DFT results

| Formula | Symmetry | Case | Method | log₁₀ of the fluorine self-diffusion coefficient (or its upper limit) from molecular dynamics with a universal machine-learning potential at 800 K with 2% of F sites vacant [cm²/s] | log σ<sub>ion</sub> (or upper bound) for F from uMLIP MD at T = 800 K and 2% F-site vacancy concentration [S/cm] | Activation energy for F diffusion with 2% F vacancies from MD with a universal potential [eV] |
|---|---|---|---|---|---|---|
| Mn<sub>2</sub>CaF<sub>6</sub> | C2/m | element: F, temperature: 800, vacancies: 2 | PET-OMat, by classical dynamics | -5.93 | -0.63 | 0.63 |